compound, system, theory, remark, result
clean (110) surface of tungsten, "reaction Hf(MeCp)2Me2 → HfC13H15* + H* + H* + CH3* (in which further bonds part too; Hf(MeCp)2Me2 = dimethylbis(methylcyclopentadienyl)hafnium), supercell area of 1.13 nm²", r2SCAN+rVV10, crowded by its periodic images; other bonds change too, Bader partial charge on the reacting C atom in the transition-state structure -0.48 e; Bader partial charge on the reacting H atom in the transition-state structure -0.18 e
bare Ru(0001), "reaction Ru(dmbd)(CO)3 → C9H9O3Ru* + H* (by C-H scission; Ru(dmbd)(CO)3 = tricarbonyl(2,3-dimethylbutadiene)ruthenium) at a full inhibitor layer of 3-hexyne (bound by hexyne → C6H9* + ½ H2; 3.2 per nm²), 1.57 nm² cell", r2SCAN+rVV10, "the inhibitors move aside, over an unknown barrier", Bader partial charge on the reacting C atom in the transition-state structure -0.09 e; Bader partial charge on the reacting H atom in the transition-state structure -0.17 e
clean (110) surface of molybdenum, "reaction AlMe3 → C3H8Al* + H* (by C-H scission; AlMe3 = trimethylaluminium), supercell area of 1.12 nm²", r2SCAN+rVV10, -, Bader partial charge on the reacting C atom in the transition-state structure -0.91 e; Bader partial charge on the reacting H atom in the transition-state structure -0.29 e
4H-SiC(11-20) with H on all other sites, "reaction H2O(g) → OH* + H* (dissociative adsorption; OH goes to the Si atom and H to the C atom) at two bonded surface atoms (bare Si and bare C), surface supercell of 1.07 nm²", r2SCAN+rVV10, -, q_Bader of the reacting C atom at the TS -2.76 e; q_Bader of the reacting Si atom at the TS 2.96 e; q_Bader of the reacting O atom at the TS -1.31 e; q_Bader of the reacting H atom at the TS 0.57 e
SiO2(101) surface (α-cristobalite) bearing 4.9 OH/nm² as single silanols, "reaction O-Sn(NMe2)3* + O3 → O-Sn(NMe2)2(NMeCH2-OOOH)* (oxidant's insertion; following O-H* + Sn(NMe2)4 → O-Sn(NMe2)3* + HNMe2; the grafted Sn is bonded to one O of the surface), surface supercell of 1.63 nm²", r2SCAN+rVV10, -, q_Bader of the reacting C atom at the TS 0.38 e; q_Bader of the reacting H atom at the TS 0.32 e
clean (111) surface of copper, "reaction SiH3(NiPr2) → C6H16NSi* + H* (by C-H scission; SiH3(NiPr2) = (diisopropylamino)silane) at a full inhibitor layer of aniline (bound by aniline → C6H6N* + ½ H2; 5.4 per nm²), less one molecule per cell,, supercell area of 1.48 nm²", r2SCAN+rVV10, -, Bader partial charge on the reacting C atom in the transition-state structure -0.18 e; Bader partial charge on the reacting H atom in the transition-state structure -0.12 e